SiO2 on Si(001), regular Si-Si bond with added H (charge -1; 0.3 Å into the amorphous SiO2 from the interface; nearest its centre are Si at 1.4 Å, Si at 1.8 Å and O at 1.9 Å) in a stack by PBEsol on HSE06 geometries (remark: atoms' shifts narrowly missed their lab check; one small model of the interface; the passivant doesn't stay bonded at the defect) → defect-induced initial-state Si 2p core-level shift for one atom 2.9 Å from the defect center -0.82 eV, defect-induced initial-state O 1s core-level shift for one atom 2.9 Å from the defect center -0.35 eV, defect-induced initial-state Si 2p core-level shift for one atom 3.0 Å from the defect center -0.26 eV, defect-induced initial-state O 1s core-level shift for one atom 3.4 Å from the defect center -0.27 eV, defect-induced initial-state Si 2p core-level shift for one atom 3.6 Å from the defect center -0.35 eV, defect-induced initial-state O 1s core-level shift for one atom 3.7 Å from the defect center -0.90 eV
ZrO₂/SiO₂/Si(001), interstitial H (charge 0; spin moment 1 μB; 1.3 Å into the amorphous SiO2 from the Si/SiO2 interface at the channel's upper face; nearest its centre are H at 0.0 Å, Si at 1.5 Å and O at 2.5 Å) in a stack by PBEsol on HSE06 geometries (remark: atoms' shifts narrowly missed their lab check; one small model of the interface) → defect-induced initial-state Si 2p core-level shift for one atom 1.5 Å from the defect center -0.04 eV, change in O 1s binding energy on introducing the defect (initial-state model, 2-atom average at 2.5 Å from the defect centre) 0.01 eV, defect-induced initial-state O 1s core-level shift for one atom 2.6 Å from the defect center 0.02 eV, defect-induced initial-state O 1s core-level shift for one atom 2.8 Å from the defect center 0.02 eV, change in O 1s binding energy on introducing the defect (initial-state model, 2-atom average at 3.0 Å from the defect centre) 0.03 eV, defect-induced initial-state Si 2p core-level shift for one atom 3.0 Å from the defect center 0.01 eV